Task: estimate the EAM (force field) result for the (100) Ni4Cu3Al surface in No. 139 (d_slab = 5.4 Å).
Answer: surface energy γ 1.59 J m-2